PBE+D3(BJ) predicts that Sn₂PtS₅Se (Cm) has a hole mass (harmonic mean over directions) of 0.464 m_e.

PBEsol gives K₂Sn₂Se₅ (C2/c) (ε_biax = -1% in the (010) plane) a hole mass (harmonic mean over directions) of 0.843 m_e, an energy relative to the unstrained cell of 0.841 meV/atom and a mean in-plane stress, positive in tension of -0.441 GPa.

rSCAN gives KInBr2 (P-3m1) (remark: doubtful) a hole mass (harmonic mean over directions) of 1.202 m_e.

PBEsol gives cubic perovskite cesium cadmium chloride (remark: doubtful) a hole mass (harmonic mean over directions) of 0.554 m_e.

LDA predicts that Cs2CdPbI6 (Fm-3m) has a hole mass (harmonic mean over directions) of 0.444 m_e, a shear modulus (Hill average) of 9.51 GPa, a Young's modulus (Hill average) of 25.36 GPa, an elastic constant C11 of 50.38 GPa and an elastic constant C12 of 12.76 GPa.

WC predicts that a sheet of Sc2BiSbSe4Te2 (-1% biaxial strain in its plane) has a hole mass (harmonic mean over directions) of 0.397 m_e.

mBJ predicts that SnZn₃Zr₄O₁₂ (Im3̄) has a hole mass (harmonic mean over directions) of 3.528 m_e.

PBE gives CdZn4Se5 (I-4m2) a hole mass (harmonic mean over directions) of 0.202 m_e.